Crystal, Symmetry, Theory, ΔE(VB1–VB2) [eV]
monoclinic YCuS2, "P2/m, No. 10", r2SCAN meta-GGA, 0.00
tetragonal Na4PbS4, "P-42_1c, No. 114", r2SCAN meta-GGA, 0.00